## GaAs:Zn ([Zn] = 10^17 cm⁻³, growth temperature 800 °C, anion share 0)
VASP (PBEsol with hybrid band edges) results
log10 of the hole concentration in cm⁻³: 17.00
acceptor binding energy: 0.0223 eV
log10 of the compensating charge density in cm⁻³: 12.74
log₁₀ solid solubility (cm⁻³): 19.18
chemical potential excess over saturation: -0.892 eV

## (0001)-oriented CdCl2 surface (space group P-3m1)
r2SCAN+rVV10 results
ionisation energy I at the semilocal level: 8.33 eV
semilocal EA: 4.14 eV